DFT-r2SCAN gives K$_2$(H$_2$O$_2$)(C$_2$O$_4$) (space group C2/c) a nearest-neighbour H–O distance of 1.01 angstrom, a nearest-neighbour C–O distance of 1.25 angstrom and a nearest-neighbour K–O distance of 2.72 angstrom.
DFT-r2SCAN gives AgPdO$_5$P (space group P-1) a conduction-band effective mass of 7.60 m0.
DFT-r2SCAN gives K2NiIO6 (space group C2/m) a 3p orbital population per K atom (occupied states) of 6.0, a centre of gravity of the occupied K 3p states with respect to the top of the valence band of -11.83 eV, a 3d orbital population per Ni atom (occupied states) of 8.1, a centre of gravity of the occupied Ni 3d states with respect to the top of the valence band of -2.36 eV, a 5p orbital population per I atom (occupied states) of 1.5 and a centre of gravity of the occupied I 5p states with respect to the top of the valence band of -6.38 eV.
DFT-r2SCAN gives Sc$_2$Y$_3$S$_7$ (space group C2/m) a heat of formation of -2.32 eV per atom.
r²SCAN+rVV10 gives PuHI$_2$ (space group R3m) a centre of gravity of the occupied I 5p states with respect to the top of the valence band of -2.65 eV.
DFT-r2SCAN gives Ba3Ga2Si3 (space group Cmcm) an imaginary dielectric function ε$_2$ (interband only) at 3 eV of 18 and an imaginary dielectric function ε$_2$ (interband only) at 5 eV of 6.4.
DFT-r2SCAN gives AlFe$_2$Si (space group P4/mmm) a J$_s$ of 0.11 T and a spin polarization ratio at the Fermi level of -63 %.
r²SCAN+rVV10 predicts that Cd$_3$Te$_2$S (space group P3m1) has a rigidity modulus of 14.0 GPa, a Young's modulus (Y) of 38.3 GPa, a Poisson's ratio σ of 0.36, a density of 5.54 g/cm³, a bulk modulus under hydrostatic loading of 47.0 GPa and a universal elastic anisotropy index of 1.2.
r²SCAN+rVV10 gives AlLa$_2$CaN (space group P4/mmm) an absorption cross section per unit volume of a small sphere in water from 400 to 700 nm of 20 μm²/μm³ and an absorption cross section per unit volume of a small sphere in water from 700 to 1350 nm of 5.8 μm²/μm³.
DFT-r2SCAN predicts that GaCu$_6$Ca$_{12}$ (space group Im-3) has an imaginary dielectric function ε$_2$ (interband only) at 3 eV of 5.5 and an imaginary dielectric function ε$_2$ (interband only) at 5 eV of 2.7.
r²SCAN+U gives VMgFrF$_6$ (space group Imma) a T$_{ord}$ (mean field) of 5.6 K, a Weiss temperature θ$_W$ of -5.6 K, a width of the magnon spectrum of 1.5 meV, a highest magnon speed of 0.82 km s⁻¹ and a spin-wave velocity along the slowest direction of 0.09 km s⁻¹.
DFT-r2SCAN predicts that Pd$_2$Ni$_{13}$ (space group P-1) has a closest Ni–Ni contact distance of 2.32 angstrom and a nearest-neighbour Ni–Pd distance of 2.45 angstrom.
DFT-r2SCAN gives Ir$_2$SrSiAs (space group I4mm) an absorption cross section per unit volume of a small sphere in water from 400 to 700 nm of 17 μm²/μm³ and an absorption cross section per unit volume of a small sphere in water from 700 to 1350 nm of 5.4 μm²/μm³.
DFT-r2SCAN predicts that Ni$_2$Si$_3$ (space group P6$_3$/mmc) has a N_3d(E$_F$) of Ni in states/(eV·Ni atom) of 0.26 and a N_3p(E$_F$) of Si in states/(eV·Si atom) of 0.21.
DFT-r2SCAN gives L21 InAg$_2$Gd (remark: metallic, and in good metals electrons carry most of the heat) a bulk modulus divided by modulus of rigidity of 3.16, a longitudinal sound velocity of 3.53 km s⁻¹, a S-wave velocity V$_S$ of 1.66 km s⁻¹, a v$_m$ of 1.87 km s⁻¹, a Debye temperature θ$_D$ of 201 K and a κ$_L$,min of 0.49 W/m·K.
DFT-r2SCAN predicts that Au$_5$Hf$_3$ (space group P4/mmm) has an unscreened Drude plasma energy of 2.84 eV, a smallest principal Drude plasma energy ħω_p of 1.77 eV, a first (lowest) plasmon energy of 11.33 eV, a solar absorptance of an opaque sample of 49 %, a visible light transmission (VLT) through a 10 nm film of 27 % and a width of the photon-energy range with hyperbolic dispersion of 0.00 eV.